First-principles data

Ta$_{2}$Mo$_{3}$ (I4/mmm), neutral missing Mo atom (VMo) (8-fold site), 25-site supercell; HSE06; D(E) averaged from about 0.4 eV below to about 0.4 eV above E$_{F}$ 0.475 states/eV per atom
Ru$_{4}$IrCo$_{5}$ (P3m1), Cu-for-Co substitution (CuCo) (site 1 of 5), 5% Cu doping; PBEsol; D(E) averaged from about 0.4 eV below to about 0.4 eV above E$_{F}$ 1.010 states/eV per atom; DOS spin polarization near E$_{F}$ -23.54 %; total spin moment m$_{s}$ of the cell 29.06 μ_B; highest spin magnetic moment among all atomic sites 1.706 μ_B
LaIrSn (P31m), As substituting for Sn, 1 in 9; HSE06; D(E) averaged from about 0.4 eV below to about 0.4 eV above E$_{F}$ 0.430 states/eV per atom
Ti$_{2}$MoCo$_{9}$ (R3m), neutral missing Co atom (VCo) (site 1 of 3), 36-site supercell; SG4; D(E) averaged from about 0.4 eV below to about 0.4 eV above E$_{F}$ 1.326 states/eV per atom
Pd$_{2}$CuSn$_{4}$ (C2/m); PBEsol; D(E) averaged from about 0.4 eV below to about 0.4 eV above E$_{F}$ 0.380 states/eV per atom
AuInBi (P3m1), neutral Au interstitial ($\mathrm{Au_{i}}$), 36-site supercell; r²SCAN; D(E) averaged from about 0.4 eV below to about 0.4 eV above E$_{F}$ 0.376 states/eV per atom
NiAu$_{3}$As$_{8}$ (R$\bar{3}$), Pd-for-Au substitution (PdAu), 16.7% Pd doping; BEEF-vdW; D(E) averaged from about 0.4 eV below to about 0.4 eV above E$_{F}$ 0.403 states/eV per atom
ordered Zr$_{2}$Ge$_{0.5}$Si$_{0.5}$ (P4/mcc); HISS; D(E) averaged from about 0.4 eV below to about 0.4 eV above E$_{F}$ 0.315 states/eV per atom
Ca$_{2}$Cu$_{2}$AsSb (P$\bar{6}$m2), neutral missing Cu atom (VCu) (next to 3 Sb), 24-site supercell; HSE06 (remark: doubtful: the average over energy may be far from the value at the Fermi level itself, and can even change the other way); D(E) averaged from about 0.4 eV below to about 0.4 eV above E$_{F}$ 0.100 states/eV per atom
SrAuBi (F$\bar{4}$3m); PBEsol; D(E) averaged from about 0.4 eV below to about 0.4 eV above E$_{F}$ 0.153 states/eV per atom; polycrystalline shear modulus in the Voigt-Reuss-Hill approximation 21.25 GPa; isotropic Young's modulus in the Voigt–Reuss–Hill (VRH) scheme 56.13 GPa; elastic constant C$_{11}$ 87.96 GPa; elastic constant C$_{12}$ 34.22 GPa; elastic constant C$_{44}$ 18.16 GPa
HfCuGaAl (Pmmm), neutral H interstitial, 32-atom cell; PBEsol; D(E) averaged from about 0.4 eV below to about 0.4 eV above E$_{F}$ 0.321 states/eV per atom
MoCo$_{3}$Si$_{5}$ (I$\bar{4}$m2), Ir-for-Co substitution (IrCo) (next to 8 Si), 1 out of 12; r2SCAN+rVV10; D(E) averaged from about 0.4 eV below to about 0.4 eV above E$_{F}$ 0.264 states/eV per atom
A15 V$_{3}$Sn (Pm$\bar{3}$n), Sc-for-Sn substitution ($\mathrm{Sc_{Sn}}$), 1 out of 8; PBEsol; D(E) averaged from about 0.4 eV below to about 0.4 eV above E$_{F}$ 1.317 states/eV per atom
CaIn$_{2}$ (P6$_{3}$/mmc), Ag-for-In substitution (AgIn), 8.33% Ag doping; PBEsol; D(E) averaged from about 0.4 eV below to about 0.4 eV above E$_{F}$ 0.323 states/eV per atom
Sr$_{2}$MgIn$_{3}$Al$_{4}$ (P$\bar{4}$m2); r²SCAN; D(E) averaged from about 0.4 eV below to about 0.4 eV above E$_{F}$ 0.246 states/eV per atom
Ti$_{2}$TaMo$_{3}$ (P3m1); r2SCAN+SOC; D(E) averaged from about 0.4 eV below to about 0.4 eV above E$_{F}$ 0.960 states/eV per atom
1T-hafnium ditelluride (P$\bar{3}$m1), Al-for-Hf substitution (AlHf), 1 out of 9; HSEsol; D(E) averaged from about 0.4 eV below to about 0.4 eV above E$_{F}$ 0.162 states/eV per atom
Y$_{2}$Cu$_{2}$Te (P$\bar{6}$m2); PBEsol; D(E) averaged from about 0.4 eV below to about 0.4 eV above E$_{F}$ 0.653 states/eV per atom
HfSe (P6$_{3}$/mmc); MS-PBEl; D(E) averaged from about 0.4 eV below to about 0.4 eV above E$_{F}$ 0.343 states/eV per atom
RuIr6Ga (P4/mmm), neutral B interstitial, 32-atom cell; LDA; D(E) averaged from about 0.4 eV below to about 0.4 eV above E$_{F}$ 0.695 states/eV per atom
Sr5RhAg2 (P-1); r2SCAN+SOC; D(E) averaged from about 0.4 eV below to about 0.4 eV above E$_{F}$ 0.599 states/eV per atom
Ce$_{2}$YCd$_{9}$ (Immm); r²SCAN; D(E) averaged from about 0.4 eV below to about 0.4 eV above E$_{F}$ 0.536 states/eV per atom; DOS spin polarization near E$_{F}$ 37.66 %; highest spin magnetic moment among all atomic sites 0.997 μ_B
Sr$_{2}$Pd$_{6}$BSi (R$\bar{3}$m), La-for-Sr substitution (LaSr), 1 out of 8; PBEsol; D(E) averaged from about 0.4 eV below to about 0.4 eV above E$_{F}$ 0.396 states/eV per atom
SrAg2Si2 (I4/mmm), neutral Ag-on-Si antisite, 25-atom cell; r²SCAN; D(E) averaged from about 0.4 eV below to about 0.4 eV above E$_{F}$ 0.305 states/eV per atom